DFT results

formula & symmetry & case & theory & E_f [eV/atom] & observed \\
\hline
monoclinic gallium aluminum iodide GaAlI4 & #15 & - & r²SCAN & -0.60 & - \\
orthorhombic Fe-Ni compound FeNi2 & #71 & - & r²SCAN & -0.09 & - \\
cubic lanthanum palladium telluride La4PdTe4 & #215 & no spin & r²SCAN & -1.63 & - \\
Ge5P6Se5 & Pm & - & r2SCAN+rVV10 & -0.11 & - \\
cubic Sc-Tc-Ag compound Sc2TcAg & #225 & - & r²SCAN & -0.23 & - \\
orthorhombic indium(II) selenide (InSe) & #61 & - & r2SCAN+rVV10 & -0.63 & InSe (phase not stated): formation enthalpy -28.2 kcal/mol (298 K, combustion calorimetry) \\
K3CuO & Pm-3m & - & r²SCAN & -0.46 & - \\
cubic barium iridium phosphide BaIrP & #198 & - & r2SCAN+rVV10 & -1.09 & - \\